DFT results

According to DFT (r2SCAN), the (110) surface of RuIr (I41/amd) (8.1 Å film) has a work function of 4.45 eV.
According to DFT (r2SCAN), the (010) surface of NaCa3Bi2H (Immm) (9.4 Å film) has an ionization potential of 2.77 eV.